Computed values

Crystal; Symmetry; Functional; Remark; Formation energy [eV/atom]; lab value
Ge3Si3N8; P31c; revPBE; doubtful: it includes the strain energy of another functional's geometry; -0.42; -
Os3Ga; Fm-3m; vdW-DF-C09; doubtful: it includes the strain energy of another functional's geometry; 0.50; -
chalcopyrite AgInSe2; I-42d; MACE-MPA-0 (machine-learned potential); -; -0.44; formation enthalpy = -241.8 kJ/mol
CoNiSi2; Pmc21; r²SCAN; doubtful: it includes the strain energy of another functional's geometry; -0.46; -
PbHgS2; P3m1; GGA-PBE; -; -0.25; -
CrCoB2; Amm2; GGA-PBE; -; -0.38; -
TiAlO3; P63/mmc; SevenNet-0 (machine-learned potential); -; -2.74; -
Y3Si2I; P-3m1; r²SCAN; doubtful: it includes the strain energy of another functional's geometry; -0.98; -
ε-GaTe; P-6m2; SevenNet-0+D3(BJ) (machine-learned potential); -; -0.32; GaTe (C2/m): formation enthalpy = -78.8 kJ/mol, or -0.40835 eV/atom (298 K, calorimetry)
TaNbW2S8; P-6m2; MACE-MPA-0 (machine-learned potential); doubtful: it includes the strain energy of another functional's geometry; -0.90; -
delafossite CuInO2; R-3m; DFT-LDA; -; -1.35; -
TiTa2Al9; Fmmm; GGA-PBEsol; -; -0.36; -